DFT results

Mg₄ZnO₅ (Immm), (010) surface, t_film = 6.3 Å; DFT-r2SCAN; electron affinity (EA): 1.78 eV
ZrTi3O8 (Pm), neutral Ti interstitial, 24-atom cell; r2SCAN+rVV10; computed largest energy gap near the Fermi level: 2.991 eV; computed energy gap between occupied and unoccupied states: 0.259 eV
CdIn3 (P63/mmc), (0001) surface, 10.8 Å film; DFT-PBEsol (remark: doubtful); Fermi-level density of states: 0.411 states/eV per atom
CdZnCl₄ (C2/m); RPBE+D3; computed band-gap energy: 3.89 eV
LaYTa₂O₈ (C2); DFT-PBE; enthalpy of formation: -3.28 eV per atom
WMo₃Te₈ (P6̄m2), neutral Va_Te center (site 1 of 4), supercell size: 36 atoms; vdW-DF-cx; net magnetic moment of the simulation cell (spin only): 2 Bohr magnetons; maximum site-projected spin moment: 0.597 Bohr magnetons
NaBaP (P6̄2m), (101̄0) surface, t_film = 20.4 Å; PW91; specific surface energy: 0.66 J m-2
Hg₂STe (R3m), (112̄0) surface, t_film = 6.6 Å; DFT-PBEsol; average nearest-neighbor distance ⟨dNN⟩: 2.572 angstrom; slab thickness between the outermost nuclei: 5.033 angstrom; min. internuclear distance: 2.464 angstrom
BaCuF4 (Cmc21), neutral F vacancy (site 1 of 4), 24-atom cell; DFT-r2SCAN; net magnetic moment of the simulation cell (spin only): 3 Bohr magnetons; maximum site-projected spin moment: 0.665 Bohr magnetons
Mg₂Zn₄Se₃Te₃ (P3m1), neutral Va_Se center (site 2 of 3), supercell size: 36 atoms; DFT-PBEsol; mean outward NN displacement Δr around the defect: 0.058 angstrom; largest host-atom relaxation distance: 0.905 angstrom
Pb₅SnS₄Se₂ (P1), neutral Va_Pb center (site 2 of 5), relative to the pure elements, supercell of 36 atoms; MACE-MPA-0 (machine-learned potential); defect formation energy: 1.19 eV
β-Si₃N₄; PBE+D3; computed band-gap energy: 4.13 eV; vs experiment: Si3N4 (amorphous): band gap = 5.0 eV (298 K)
Pt2Mo-type VNi₂ (Immm), (010) surface, t_film = 5.3 Å; PW91; computed band-gap energy: 0.00 eV
Tl3AlGa2Se5Te (Cm); SevenNet-0+D3(BJ) (machine-learned potential); atomic volume: 28.4 Å³/atom
In4AlAs5 (R3m), (11-20) surface, 6.5 Å film; DFT-PBE; ionisation energy: 5.01 eV
AgCuBr₂ (R3m); PET-MAD-S 1.6 (machine-learned potential); bulk modulus K: 39 GPa